Simulation summary

Crystal, Space group, Theory, RPA underestimate of E_coh [eV per atom]
SrBr2, P42/mnm, derived from diffusion Monte Carlo on cohesion (with LDA's fixed nodes) and from the RPA on formation and cohesion (on r²SCAN's orbitals), 0.23
SiO2, I-42d, derived from diffusion Monte Carlo on cohesion (with LDA's fixed nodes) and from the RPA on formation and cohesion (on r²SCAN's orbitals), 0.34
MgB3C2N, C2/c, derived from diffusion Monte Carlo on cohesion (with LDA's fixed nodes) and from the RPA on formation and cohesion (on r²SCAN's orbitals), 0.38
Al2CO, Pna2_1, derived from diffusion Monte Carlo on cohesion (with LDA's fixed nodes) and from the RPA on formation and cohesion (on r²SCAN's orbitals), 0.32
CO2, Pbcn, derived from diffusion Monte Carlo on cohesion (with LDA's fixed nodes) and from the RPA on formation and cohesion (on r²SCAN's orbitals), 0.35
BAsO4, Cc, derived from diffusion Monte Carlo on cohesion (with LDA's fixed nodes) and from the RPA on formation and cohesion (on r²SCAN's orbitals), 0.30
SbB3O6, C2, derived from diffusion Monte Carlo on cohesion (with LDA's fixed nodes) and from the RPA on formation and cohesion (on r²SCAN's orbitals), 0.30